BVO in #181 by PBE -> density 5.15 g/cm3, atomisation energy per atom 5.30 eV atom⁻¹; vs experiment: BiVO4 (pucherite, Pbcn): density 6.57 g/cm³ (calculated from X-ray cell)
BiCuF6 in #12 by r²SCAN -> density 6.19 g/cm3, energy relative to competing phases 75 meV per atom, atomisation energy per atom 3.49 eV atom⁻¹
RePS in Pmn21 by r²SCAN -> density 9.06 g/cm3, energy relative to competing phases 86 meV per atom, atomisation energy per atom 5.10 eV atom⁻¹, DOS at EF 0.07 per eV per atom
Bi2ScGaO6 in #146 by r2SCAN+rVV10 -> density 8.19 g/cm3, energy relative to competing phases 24 meV per atom, atomisation energy per atom 5.08 eV atom⁻¹
RbVF3 in #227 by r2SCAN+U -> density 3.86 g/cm3, energy relative to competing phases 123 meV per atom
HfGa4 in #129 by PBE -> density 8.54 g/cm3, atomisation energy per atom 3.67 eV atom⁻¹, DOS at EF 0.32 per eV per atom
Hg5O4I2 in #12 by r2SCAN+D4 -> density 7.91 g/cm3, energy relative to competing phases 94 meV per atom
MnPdBi in #216 by r²SCAN -> density 9.52 g/cm3, energy relative to competing phases 71 meV per atom, atomisation energy per atom 3.50 eV atom⁻¹, DOS at EF 0.29 per eV per atom
Ni5P in #124 by PBE -> density 7.89 g/cm3, energy relative to competing phases 239 meV per atom, atomisation energy per atom 4.60 eV atom⁻¹, DOS at EF 1.07 per eV per atom
La5Pb3I in P63/mcm by r2SCAN+rVV10 -> density 8.04 g/cm3, energy relative to competing phases -27 meV per atom, atomisation energy per atom 4.51 eV atom⁻¹, DOS at EF 0.43 per eV per atom
Ag2HgSnS4 in #10 by r2SCAN+rVV10 -> density 6.98 g/cm3, energy relative to competing phases 57 meV per atom, atomisation energy per atom 3.11 eV atom⁻¹, DOS at EF 0.31 per eV per atom; vs experiment: Ag2HgSnS4 (orthorhombic): density 5.774 g/cm³ (calculated from lattice parameters, X-ray)
Ba3P2S8 in R-3m by r2SCAN+rVV10 -> density 3.72 g/cm3, energy relative to competing phases 41 meV per atom, atomisation energy per atom 4.43 eV atom⁻¹
K6Mn7Sb3O18 in #2 by r2SCAN+U -> density 4.50 g/cm3, energy relative to competing phases 43 meV per atom
AgVCl3 in R-3 by r2SCAN+U -> density 3.96 g/cm3
K3V3O8 in #164 by r2SCAN+U -> density 3.25 g/cm3, energy relative to competing phases -19 meV per atom
Ba2CdB6O12 in #148 by r²SCAN -> density 4.18 g/cm3, energy relative to competing phases -10 meV per atom, atomisation energy per atom 6.34 eV atom⁻¹
Ir4GeSi3 in #6 by r²SCAN -> density 13.22 g/cm3, energy relative to competing phases 18 meV per atom, atomisation energy per atom 6.42 eV atom⁻¹, DOS at EF 0.46 per eV per atom
BeCo2O4 in Fd-3m by r²SCAN -> density 5.62 g/cm3, energy relative to competing phases 11 meV per atom, atomisation energy per atom 5.30 eV atom⁻¹
CaMgIn in P-62m by PBE -> density 3.57 g/cm3, energy relative to competing phases -14 meV per atom, atomisation energy per atom 2.24 eV atom⁻¹, DOS at EF 0.61 per eV per atom
Li2PtS3 in #12 by PBE -> density 5.03 g/cm3, energy relative to competing phases 62 meV per atom, atomisation energy per atom 3.79 eV atom⁻¹
KCaSb in #194 by r²SCAN -> density 3.48 g/cm3, energy relative to competing phases 66 meV per atom, atomisation energy per atom 2.75 eV atom⁻¹
Bi2SiO4Cl2 in #15 by r2SCAN+rVV10 -> density 6.17 g/cm3, energy relative to competing phases 156 meV per atom, atomisation energy per atom 4.52 eV atom⁻¹
norsethite barium magnesium carbonate in #167 by PBE -> density 3.68 g/cm3, energy relative to competing phases 2 meV per atom, atomisation energy per atom 5.94 eV atom⁻¹; vs experiment: BaMg(CO3)2 (norsethite, R32): density 3.838 g/cm³ (powder, X-ray density)
cubic barium manganite by r²SCAN -> density 6.73 g/cm3, atomisation energy per atom 5.23 eV atom⁻¹; vs experiment: BaMnO3 (β, hexagonal, P63/mmc): density 6.11 g/cm³ (X-ray density)